Simulation summary

crystal; symmetry; system; theory; remark; result
fluorinated (1̄11) surface of monoclinic ZrO₂ with 18.0 F atoms per nm²; -; "reaction Zr(OiPr)2* + 2 F* → Zr vacancy + ZrF2(OiPr)2(g) at a top Zr atom (originally bonded to 6 F; already out on the surface, 6.4 Å from its lattice site), reconstructed surface, 1.33 nm² cell"; RPBE//r2SCAN+rVV10; "not checked against measurements; includes a rearrangement of the surface; the last uptake includes an O atom's return to its site; the surface has many rebuilt forms, and lower ones may exist; the surface is metastable, as it has a lower form"; ΔE_des of the etch product -0.04 eV
nickel disilicide; Fm3̄m, No. 225; Ca diffusing by the vacancy mechanism, replacing silicon, with a silicon-site vacancy as its partner; PBEsol on r2SCAN geometries; the same calculation in r2SCAN missed its lab check; extrinsic diffusion activation energy (fixed vacancy concentration) 0.72 eV
gas-phase oxidative addition Rh(EtCp) + GeH4 → RhH(EtCp)(GeH3); -; -; ωB97X-D3(BJ); a species has a lower isomer; "separation in the product of the germanium and hydrogen atoms whose bond was cleaved 2.40 Å; Mayer bond order of the broken Ge-H bond in the product 0.10; interatomic distance R(Rh-Ge) of the newly created bond in the product 2.38 Å; MBO(Rh–Ge) for the new bond in the product 0.91; interatomic distance R(Rh-H) of the newly created bond in the product 1.57 Å; MBO(Rh–H) for the new bond in the product 0.83"
aminated monoclinic HfO₂(001) bearing 3.8 μ-NH₂ and 3.8 μ-OH per nm²; -; band of the antisymmetric Hf-O stretch of OH bonded to two Hf (4 modes per cell), in-plane cell area of 1.1 nm²; r2SCAN+rVV10; "not checked against measurements; less sure, as it couples to atoms that were held"; IR band intensity per simulation cell (electric field along the surface normal) 4.2 km/mol
CH2CH2OH adsorbed on Mo(110) precovered with 1.8 CH2CHCHCH2 per nm²; -; 1.12 nm² cell; rev-vdW-DF2; the layer has a lower arrangement that the search missed; r(O–H) within the adsorbate 0.98 Å
a free-standing (100) film of 8 cation layers cut from rock salt (Fm-3m) AlN; -; 2×2 cell, with 3 H2O taken up on each face per 32 Å² cell; one-shot HSE06 on r2SCAN+rVV10 orbitals and geometries; "not checked against measurements; it may have no barrier to the lower form; sensitive to the arrangement of H; only metastable"; IE shift vs. bare film (from bulk Ev, avg. of both faces) 0.27 eV
alpha-aluminum(III) oxide; -; defect pair of a N dopant on an O site and a Cu interstitial, charge +1, spin 1/2, about C1 symmetry, nucleus: N with 4 Al at 1.88 to 2.00 Å and 1 Cu at 1.90 Å, part of the defect, 1.9 Å from the atom with the most spin; hybrid DFT (HSE06); -; "nitrogen-14 hyperfine interaction tensor eigenvalue closest to zero 4.30 MHz; intermediate-magnitude principal value of the ¹⁴N hyperfine tensor 4.37 MHz; A(¹⁴N) principal value (largest in magnitude) 31.6 MHz; core spin-polarisation contribution to the ¹⁴N Fermi contact term -8.33 MHz"
bare, unpassivated (1̄11) surface of the monoclinic polymorph of ZrO₂; -; "Cl atom (bonded to Si; Cl-Si 2.21 Å) of intact adsorbed Si2Cl6, adsorbed at an areal density of 0.75/nm²"; r2SCAN ΔSCF on r2SCAN+rVV10 geometries; "its lab check passed, but had no case like this; at best metastable, as a reacted form is lower"; binding energy Eb of the chlorine 2p3/2 level with respect to the vacuum level of the surface without adsorbates (calibrated to one measured line) 203.24 eV
amorphous In-Ga oxide (In:Ga = 1:1); -; O atom (bonded to 1 In and 2 Ga at 1.83 to 2.08 Å), defect-free, quenched sample 6; LAK on r2SCAN geometries; "such values missed their lab check; a learned potential made the glass"; C_Q(¹⁷O) 5.11 MHz
nickel; Fm3̄m, No. 225; interstitial B diffusion, FM spin configuration; r2SCAN + harmonic transition-state theory on rescaled RPBE geometries and vibrations; "the same calculation in RPBE missed its lab check on diffusivities; this functional tends to overestimate metals' moments"; "base-10 logarithm of the diffusivity D (m²/s) at 100 °C -26.0; base-10 logarithm of the diffusivity D (m²/s) at 400 °C -16.9; base-10 logarithm of the diffusivity D (m²/s) at 800 °C -12.7; effective activation energy of diffusivity, −kB d(ln D)/d(1/T), at 400 °C 1.51 eV; common logarithm of the diffusion frequency factor D₀ in m²/s at 400 °C -5.6"
the gas-phase reaction Ru(EtCp)(dmpd) + Si(NH2)4 → Ru(EtCp)(NH2) + Si(NH2)3(CH(C(CH2)(CH3))2); -; "second reactant: a molecular model of an amino group; surface modeled: silicon nitride; dmpd: 2,4-dimethylpentadienyl"; PBE0-D3(BJ)//ωB97X-D3(BJ); "not checked against measurements; another of the model's groups binds in the highest saddle, which may lie too low"; relative enthalpy ΔH of the singlet TS in step 2 of 2 at 298 K (separated reactants as zero) 208.1 kJ/mol
short-circuited TiN(111)/HfO₂(001)/TiN(111) capacitor with a polar Pca2_1 film and Ti-terminated electrodes; -; 8 cation planes thick, rock-salt TiN strained to fit the film, abrupt single-domain model, polarization counted from cubic fluorite, with 1/2 O removed and 1/2 F added for each outermost cation at its top interface, polarized toward the top interface; spin-polarized r2SCAN+rVV10 on geometries relaxed without spin; "not checked against measurements; includes any change in the interface's reconstruction"; energy change from the stoichiometric interface (relative to O2 and F2 at 0 K, uncorrected) 0.58 eV per O replaced
HfN; Fm-3m; C migration by the interstitial mechanism, at rest C takes a site of N and pushes that atom out, under 1 bar each of CH4 and H2, as if the solution stayed dilute and no compound formed; PBEsol + harmonic transition-state theory on rescaled r2SCAN geometries and vibrations; "not checked against measurements; reaching this path from the most stable site may cost more"; "log10 permeability in atoms/(m·s) at 100 °C -75.7; log10 permeability in atoms/(m·s) at 400 °C -29.5; log10 permeability in atoms/(m·s) at 800 °C -7.9"
indium gallium oxide (amorphous, 1 In per 5 Ga); -; "O atom (of a hydroxyl; neighbours Ga at 1.91 Å (which has 4 O), Ga at 1.95 Å (5 O); H at 0.992 Å; 0.99 Å from the defect) at interstitial H (charge +1; as a hydroxyl; nearest metals Ga at 2.3 Å, Ga at 2.5 Å, Ga at 2.6 Å, Ga at 2.7 Å and Ga at 2.9 Å), 1 eV broadening, energies calibrated against the measured ZnO peak"; r2SCAN with a full core hole; "not checked against measurements; a learned potential made the glass"; "maximum cross-section σ_max of the 1st of 3 O K-edge absorption peaks 1.27 Mb; O K-edge absorption cross section at the 2nd of 3 peaks 1.05 Mb; O K-edge XANES peak cross-section (peak 3 of 3) 0.95 Mb"
dinickel silicide; Pnma, No. 62; Co diffusing by the vacancy mechanism, replacing nickel, paired with a nickel vacancy, b the shortest and c the longest axis; PBEsol on r2SCAN geometries; -; μ(Co) at the transition state 0 Bohr magnetons
5-atom tin cluster supported on bare β-Si₃N₄(0001); -; lowest total energy among the structures sampled, no cluster-surface reaction; rev-vdW-DF2; "the same calculation in r2SCAN+rVV10 missed its lab check; the surface is metastable, as it has a lower form"; "energy gain per atom on clustering of isolated adatoms (positive if clustering is favourable) 0.33 eV; ΔE of fission into supported clusters of size 3 and 2 0.38 eV"
amorphous Ga-Zn oxide (Ga:Zn = 2:1); -; "Zn atom (neighbours O at 1.89, 2.00, 2.00 and 2.11 Å; nearest metal Ga at 3.11 Å; 5.13 Å from the defect) at an O vacancy holding one H (charge 0; as H on metal; the missing O was bonded to 3 Ga; nearest metals Ga at 2.2 Å, Ga at 2.3 Å, Ga at 2.4 Å, Ga at 2.7 Å and Zn at 3.0 Å)"; LAK on r2SCAN geometries; "a learned potential made the glass; this form is never the stable one in HSE06"; "s-projected atomic spin population (PAW sphere) 0.004 electrons; p component of the local spin magnetization in the PAW sphere 0.002 electrons; local d spin magnetization in the PAW sphere 0.001 electrons"
GaN(0001), with three Cl for every four top Ga atoms; -; reaction Ga(OCH3)* + Cl* + CH3OH(g) → Ga(OCH3)2* + HCl(g) at a top Ga atom (originally bonded to 3 N and 2 Cl), 1.05 nm² cell; HSE06-D3(BJ)//r2SCAN+rVV10; "not checked against measurements; a state may be metastable; the polar slab has an unscreened field"; reaction energy of the ligand uptake step 0.35 eV
Rh(hfac)(CO)₂* on Rh(100); -; hfac: hexafluoroacetylacetonate; detailed balance with unit sticking on rev-vdW-DF2; this method missed its lab check on binding energies; "common logarithm of the desorption rate coefficient k_des in s⁻¹ at 200 °C -26.0; common logarithm of the desorption rate coefficient k_des in s⁻¹ at 300 °C -18.0; common logarithm of the desorption rate coefficient k_des in s⁻¹ at 400 °C -12.5"
the gas-phase oxidative addition Cu(hfac) + CH3OH → CuH(CH3O)(hfac); -; hfac: hexafluoroacetylacetonate; transition-state theory with Eckart tunneling on ωB97M-V//ωB97X-D3(BJ); "this method missed its lab check on rates; in ωB97M-V at 300 °C it's limited by the product's own Gibbs energy, so only an upper bound; a species has a lower, rearranged form; may be far slower at low pressure"; "high-pressure-limit log₁₀(reaction efficiency per collision) at 100 °C -23.7; high-pressure-limit log₁₀(reaction efficiency per collision) at 200 °C -19.9; high-pressure-limit log₁₀(reaction efficiency per collision) at 300 °C -17.4; high-pressure-limit log₁₀(reaction efficiency per collision) at 400 °C -15.6"
EtSH adsorbed on Pt(111), with a quarter layer of O in fcc hollows (2×2); -; adsorbed without dissociation, 0.94/nm²; rev-vdW-DF2; -; shortest S-Pt bond length between adsorbate and surface 2.34 Å
dimerized Si(100) slab (2×1 reconstruction, one terminal H per dimer atom); -; band of the bend of SiH bonded to three Si (2 modes per cell) at the reacting site before the step Si-H* + SiMe3(NMe2) → Si-SiMe3* + HNMe2, in-plane cell area of 1.2 nm²; r2SCAN+rVV10; not checked against measurements; IR band intensity per simulation cell (electric field along the surface normal) 0.2 km/mol
wurtzite ZnO with Ca on 25% of the cation sites; -; (0001) film at +3% biaxial strain, one quasi-random Zn36Ca12O48 cell, uniform polarization reversal through the layered hexagonal structure; DFT (LDA); "the same calculation in r2SCAN+rVV10 missed its lab check; real films switch at far lower fields"; "intrinsic coercive field for forward switching, from the steepest slope of the energy path 12.0 MV/cm; theoretical intrinsic coercivity from the steepest slope of the polarization-reversal path, backward 11.6 MV/cm"
N on O's site with added H near the interface of amorphous HfO2 on amorphous InGaZn4O7; -; 2.7 Å into the amorphous InGaZn4O7 from interface 1; DFT (r2SCAN); "one site in one model; one charge is only metastable; the passivant doesn't stay bonded at the defect; includes a wider rearrangement of the stack; an unsure charge correction; its depth differs with its charge; the same calculation in HSE06 missed its lab check"; (+4/+3) charge transition level above the a-InGaZn₄O₇ VBM 2.37 eV